Formula, System, Theory, "Nearest-neighbour distance dNN of Re (neighbour: As), charge -1 [angstrom]", off-center displacement of Re (charge state -1) [angstrom]
aluminum arsenide, Re_Al defect, r2SCAN meta-GGA, 2.42, 0.08